With r²SCAN+DMFT at 600 K with a fixed double counting, paramagnetic, with an assumed rate for phonons, we obtain for Co₈Ni [I4/mmm] (double counting: fixed, bands: r2scan, kelvin: 600) a DMFT resistivity at 600 K of 25 μΩ·cm.
Calculations on NiIrO₄ [Cmmm] with r²SCAN+DMFT at 600 K, paramagnetic, with an assumed rate for phonons (remark: with mostly assumed scattering) yield a DMFT resistivity at 600 K of 218 μΩ·cm.
With r²SCAN+DMFT at 600 K with a fixed double counting, paramagnetic, with an assumed rate for phonons, we obtain for FeIn [P4/mmm] (double counting: fixed, bands: r2scan, kelvin: 600) a DMFT resistivity at 600 K of 210 μΩ·cm and a S(600 K) from paramagnetic DMFT of -7 μV/K.
With r²SCAN+DMFT at 600 K with a fixed double counting, paramagnetic, with an assumed rate for phonons, we obtain for FeCo₂B [Pnma] a DMFT resistivity at 600 K of 91 μΩ·cm.